compound	symmetry	case	method	result
Hf4 N3 P2	R-3m	-	r2SCAN	energy of formation -1.4 eV/atom
Co3 Ga1 Ni2	C2/m	(001)-oriented surface, slab: large	RPBE	adsorption energy of O by RPBE 0.48 eV